Computed values

Calculations on Rh(CH2CHCH2)(CO)2* dissociation into Rh(CO)2* and CH2CHCH2* on Rh(111) with 6.0 preadsorbed NH per nm² (surface cell area 1.01 nm²) with r2SCAN+rVV10//rev-vdW-DF2 (remark: the same calculation in rev-vdW-DF2 missed its lab check on clean surfaces' barriers; the layer rearranges into a higher form than its reference, and a lower one may exist; the barrier may be too high, as the path starts above the reactants' lowest state; DFT didn't follow the whole path; the slab's lower magnetic state isn't used) yield a forward activation barrier from the adsorbed reactant of 1.23 eV.

With DD-PBE0 on HSE06 geometries, we obtain for a Sc–vacancy defect pair (ScHf–VO) in ferroelectric orthorhombic hafnium oxide (charge +2, spin 1/2, on the O site with 3 Hf at a mean 2.10 Å, about C1 symmetry, nucleus: Sc with 6 O at 2.05 to 2.26 Å, part of the defect, 2.26 Å from the atom with the most spin) (remark: transition-metal guests' couplings missed their lab check; the electron may be partly the host's own) an isotropic ⁴⁵Sc hyperfine coupling constant A_iso of -8.40 MHz and a b(⁴⁵Sc) (where A∥ = a + 2b) of 0.97 MHz.